Formula	Symmetry	Method	Density [g/cm³]	Energy above competing phases [meV/atom]	Cohesive energy [eV/atom]
LiCaH$_{3}$	R$\bar{3}$c, #167	r2SCAN+rVV10	1.72	24	2.76
Y2O2BrCl	Pmma	DFT-PBE	4.06	26	5.91